Simulation summary

one-shot HSE06 on r2SCAN+rVV10 orbitals and geometries gives a free-standing (100) slab of nonpolar orthorhombic (Pbcn) HfO2 with 6 cation layers (indexed on a 4.9 × 5.7 × 5.2 Å cell, with 1 HF taken up on each face per 30 Å² cell) (remark: not checked against measurements; sensitive to the arrangement of H) an IE shift vs. bare film (from bulk Ev, avg. of both faces) of 0.24 eV. one-shot HSE06 on r2SCAN+rVV10 orbitals and geometries predicts that a free-standing (100) film of 6 cation layers cut from antipolar orthorhombic (Pbca) ZrO2 (indexed on a 10.1 × 5.3 × 5.1 Å cell, with 2 HCl taken up on each face per 27 Å² cell) (remark: not checked against measurements; sensitive to the arrangement of H) has an IE shift vs. bare film (from bulk Ev, avg. of both faces) of 1.09 eV.